Calculated properties

| crystal | space group | system | theory | remark | result |
|---|---|---|---|---|---|
| gaseous SbCl3(PMe3) | - | name: trichloro(trimethylphosphine)antimony | binary-encounter-Bethe (BEB) theory on Hartree-Fock orbitals with an ωB97M-V threshold | this method missed its lab check | peak electron-impact TICS 25.1 Å² |
| monoclinic ZrO2 | P21/c | Os on Zr's site, charge 0, spin 1, about C1 symmetry, nucleus: Os with 6 O at 1.92 to 2.15 Å, part of the defect and with the most spin | HSE | transition-metal guests' couplings missed their lab check; much of the isotropic part may be the PAW potential's error; the PAW potential made test molecules' isotropic parts too large; the orbital term is left out, and may be large; the isotropic part lacks core polarization; in a test radical the isotropic part was over 25% off the all-electron value | smallest-magnitude principal value of the ¹⁸⁹Os hyperfine tensor -222 MHz; intermediate-magnitude principal value of the ¹⁸⁹Os hyperfine tensor -355 MHz; ¹⁸⁹Os A-tensor principal component (largest in magnitude) -375 MHz |
| germanium | - | C-vacancy complex, at the measured lattice, charge -2, C3v symmetry | HSE | - | mean C–Ge distance over 3 neighbors of the defect C atom in a 64-site cell with one k-point 1.992 Å |
| a-InZnO (In:Zn = 2:1) | - | O atom (bonded to 2 In and 1 Zn; 3.26 Å from the defect) at an O vacancy with one H 2.8 Å away (charge -1; as H on metal; the missing O was bonded to 3 In; the metals nearest to the vacant site are In at 1.4 Å, Zn at 2.0 Å, Zn at 2.4 Å, In at 2.5 Å and Zn at 3.2 Å) | r²SCAN | not checked against measurements; a learned potential made the glass; the structure isn't a minimum in HSE06; it may ionize in a larger cell; metals trap two of the electrons, and in HSE06 such forms are almost never as stable as charge +1; without the cell's charged background, about 0.2 eV higher per unit of positive charge; with the core hole its sign may differ | O 1s binding energy shift without final-state effects, relative to the O average in the defect-free film -0.15 eV; defect-induced initial-state shift in the O 1s binding energy of the same atom -0.09 eV |
| TiTaN2 | I41/amd | Zn migration by the vacancy mechanism, an ordered alloy, on N's site, paired with a vacancy of N | optB86b-vdW on r2SCAN geometries | not checked against measurements | vacancy–solute binding energy, positive for attraction 0.66 eV |
| amorphous In-Ga-Zn oxide (In:Ga:Zn = 2:1:1) | - | O atom (bonded to 3 In and 1 Ga; 2.41 Å from the defect) at an O vacancy holding one H (charge -1; as H on metal; the missing O was bonded to 1 In, 1 Ga and 1 Zn; nearest metals Ga at 1.5 Å, In at 1.9 Å, Zn at 2.4 Å, Ga at 3.4 Å and Ga at 3.6 Å) | r²SCAN | such values missed their lab check; a learned potential made the glass; it may ionize in a larger cell; metals trap two of the electrons, and in HSE06 such forms are almost never as stable as charge +1 | ¹⁷O NMR quadrupolar coupling parameter C_Q 1.96 MHz; EFG asymmetry parameter η 0.19 |
| reaction Ti(N(CH3)2)2Cl2* + SiCl3* → Ti(N(CH3)2)2Cl* + SiCl4* on Si-terminated C49-TiSi2(021) (axes a < c < b) | - | - | harmonic transition-state theory on RPBE//rev-vdW-DF2 | further bonds break past the saddle | log10 of the forward reaction rate per site in s⁻¹ at unit coverages and 200 °C 0.6; log10 of the forward reaction rate per site in s⁻¹ at unit coverages and 300 °C 2.9; log10 of the forward reaction rate per site in s⁻¹ at unit coverages and 400 °C 4.4; common logarithm of the rate constant of the back reaction in s⁻¹ per site, at 300 °C and unit coverages 5.2 |
| Rh | Fm-3m | randomly placed Pt atoms on Rh sites, 25.0 per 100 lattice sites | LDA on PBEsol geometries | - | density of states at the Fermi level 1.4 states/(eV atom) |
| otherwise clean Si(001)-(2×1) surface | - | band of the symmetric Si-H stretch of SiH2 bonded to two Ge (one mode per cell) at the reacting site before the step SiH2* → SiH* + H* (bridging neighbouring atoms of two dimers in one row (Ge and Ge)), 2.4 nm² cell | GGA-PBEsol | - | harmonic vibrational frequency 2083 cm-1 |
| initially bare α-MoO3(010), after adsorbing 7.0 HF per nm² | - | 1.29 nm² cell | r2SCAN+rVV10 | a rebuilt layer, which a real surface needn't reach; the slab may be too thin | number of broken back bonds per cell 7 |
| TS3 of the acid hydrolysis of the Si-N bond in Si(NH2)3-NH2 (a silicon nitride cluster model) with H3O⁺ in water | - | 2 further explicit waters, etchant at 1 mol/L, associative path; at this point: Si-N breaks | B3LYP-D4/C-PCM | - | r(Si–N_leaving) 2.736 Å; imaginary frequency (absolute value) 103 cm-1 |
| NH3 adsorbed on Al/Cu-terminated η2-CuAl(001) (axes b < c < a) | - | - | detailed balance with unit sticking on optB88-vdW//rev-vdW-DF2 | the same calculation in rev-vdW-DF2 missed its lab check on binding energies | log10(k_des/s⁻¹) at 200 °C 4.5; log10(k_des/s⁻¹) at 300 °C 6.4; log10(k_des/s⁻¹) at 400 °C 7.6 |
| clean Mo(110) surface | - | band of the antisymmetric C-H stretch of CH3 bonded to C (one mode per cell) at the reacting site before the step Et* + H* → C2H6 (earlier: C2H6 dissociates at a bond to H), 1.1 nm² cell | GGA-PBEsol | such values missed their lab check in r2SCAN+rVV10 | harmonic vibrational frequency 3054 cm-1 |
| non-crystalline Al3O3N | - | one Kr atom, at one cell's bottleneck, centred 1.16 Å from the nearest atom of the undisturbed glass, closest contact Kr to Al 2.45 Å, at the transition state | r2SCAN+rVV10 | a learned potential made the glass; bonds of the glass change; the gas only turns or shifts at the saddle; a lower path may be missing | highest harmonic vibrational wavenumber of the guest in the rigid glass 230 cm-1; harmonic vibrational frequency of the guest's 2nd highest mode with the glass atoms frozen 140 cm-1 |
| an interstitial O2 molecule in amorphous Ga-Zn oxide (Ga:Zn = 1:2) | - | Fermi level at the conduction band minimum, against O2 gas | DD-PBE0 | a learned potential made the glass; not checked against measurements, and a related check on crystals missed; without dispersion | standard deviation of the formation energy across sites adjacent to voids in charge state 0 0.33 eV; standard deviation of the formation energy across sites adjacent to voids in charge state -1 0.38 eV; standard deviation of the formation energy across sites adjacent to voids in charge state -2 0.37 eV |
| a-InGaZnO4 terminated by OH at an areal density of 6.9 nm⁻² | - | band of the antisymmetric C-H stretch of CH3 bonded to Al (2 modes per cell) at the reacting site after the step O-H* + O-AlMe2* → (O)2AlMe* + CH4 (earlier: AlMe3 monomer binds at O-H and loses Me as CH4), 1.2 nm² cell | r2SCAN+rVV10 | one small patch, and a learned potential made the glass; the product may have lower forms | mean bond length ⟨r⟩ of the stretching bonds 1.095 Å |
| alpha-aluminium oxide | R-3c | Ca replacing Al next to the Cu interstitial, charge +2, spin 1, about C1 symmetry, nucleus: O with 1 Cu at 1.92 Å and 4 Al at 1.95 to 2.11 Å, 1.92 Å from the atom with the most spin | HSE | - | Np↑ − Np↓ in the atom's PAW sphere 0.142 electrons |
| an extra Co atom in amorphous SiOₓ with x = 1.75 | - | mean over cells' lowest sites | PBEsol on r2SCAN geometries | not checked against measurements; the glass is a bond-switching model; charge or spin leaves the guest in some cells; inside a band | (3+/2+) CTL above the VBM -1.03 eV |
| Ta at the Σ3 (111)[1-10] symmetric tilt grain boundary in bcc W | - | substituting for W, 1.44 solute atoms per nm² | PBEsol + Landauer transport | the same calculation in r2SCAN missed its lab check on pure metals' clean boundaries; may not be converged | increase in resistance-area product over the clean boundary -0.040 fΩ m²; RA product 1.37 fΩ m²; mean electron reflectivity 56.0 %; specific Landauer conductance (per unit area) 0.4083 ×10¹⁵ S/m² |
| interstitial H near the interface of HfO2/SiO2 on Si(001) | - | 2.0 Å into the amorphous HfO2 from interface 3, the second interface of SiO2 with HfO2, bonded to 1 O at charge +1, bonded to 2 Hf at charge -1, Fermi level at the VBM of Si, against H2 molecules | r²SCAN | one site in one model; its depth differs with its charge; not checked against measurements | formation energy of the -1 charge state 0.42 eV |
| the aqueous cleavage of the Al-Sb bond of AlCl2(H2O)-SbH2 (a cluster model of AlSb) by acid hydrolysis with H3O⁺ | - | 3 further explicit waters, etchant at 1 mol/L, hydrolysis | ωB97M-V/SMD//B3LYP-D4 | this method missed its lab check; includes the metal's uptake of water; the metal may hold too few waters | ΔG(separated reactants → reactant complex) at 25 °C 24.2 kJ/mol; relative free energy of the transition state with respect to the separated reactants, Al-Sb scission and H transfer at 25 °C 39.9 kJ/mol; Gibbs energy ΔG of the post-reactive complex relative to the reactants at infinite separation (25 °C) -94.9 kJ/mol |
| amorphous oxide with a metal composition of In:Ga:Zn = 1:4:1 | - | O atom (neighbours Zn at 1.89 Å (which has 4 O), In at 2.01 Å (5 O), In at 2.12 Å (6 O)), defect-free, quenched sample 5, 1 eV broadening, energy scale calibrated to ZnO's measured peak | r2SCAN with a full core hole | such values missed their lab check; a learned potential made the glass | E_onset (O K-edge, σ = 0.25 Mb) 531.39 eV; O K-edge XAS intensity-weighted average energy (IWAE, 528–548 eV) 538.45 eV; X-ray absorption peak energy Ep (O K edge, 1st of 4 peaks) 533.4 eV; position of the 2nd of 4 oxygen K-edge absorption peaks 537.0 eV; O K-edge photoabsorption peak location (no. 3 of 4) 541.3 eV; O K-edge XANES peak energy (peak 4 of 4) 547.0 eV |
| antipolar o-Hf0.5Zr0.5O2 (Pbca) with 6.25% Ba cation substitution compensated by 3.12% vacancies on the O sublattice | - | clamped to the polar phase's (001) plane at +2% biaxial strain, in its own lowest orientation, one quasi-random Hf15Zr15Ba2O62 cell | HSE06 on r2SCAN+rVV10 geometries | not checked against measurements | top of the occupied states relative to that of the polar orthorhombic Pca2_1 film, anion-aligned -0.15 eV; ΔE_CBM vs polar Pca21 film (anion alignment) 0.13 eV |
| reactant-side complex of the gas-phase abstraction Sb(N(CH3)2)3 + OH = Sb(CH3NCH2)(N(CH3)2)2 + H2O | - | doublet | ωB97M-V//ωB97X-D3(BJ) | not checked against measurements | enthalpy at 298 K with respect to the infinitely separated reactants -152.3 kJ/mol |